{"compound": "Fr2LiNbS4", "space_group": "P-1, #2", "method": "r2SCAN+rVV10", "average QTAIM charge of Fr [e]": 0.83, "average QTAIM charge of Li [e]": 0.89, "average QTAIM charge of Nb [e]": 1.93, "average QTAIM charge of S [e]": -1.12}